| compound | symmetry | case | functional | remark | total spin moment per cell [Bohr magnetons] | maximum local spin moment [Bohr magnetons] |
|---|---|---|---|---|---|---|
| Cu3As2O8 | P-1 | Bi substituting for As, 1 in 4 | vdW-DF2 | not the ground state; doubtful: the moment doesn't fit the electron count, so bands are partly filled on this k-mesh | 0.931 | 0.517 |
| rhombohedral As5 Ga3 In4 P2 | R3m | neutral P_i defect, calculated in a cell of 42 atoms | SCAN+rVV10 | - | 0.949 | 0.172 |
| wurtzite-stannite Cu2CdSiSe4 | - | Bi_Cd defect, substitution level 1/4 | GGA-PBEsol | - | 0.926 | 0.248 |
| Ba3Sc4O9 | R-3m | Ti substituting for Sc (site 2 of 2), 1 in 12 | r2SCAN+rVV10 | - | 1 | 0.612 |